hexagonal Mn3Sn (P63/mmc) by DFT (r2SCAN) => N(EF) with SOC 0.72 per eV per atom
Hf2GaN (P63/mmc) by DFT (r2SCAN) => N(EF) with SOC 0.28 per eV per atom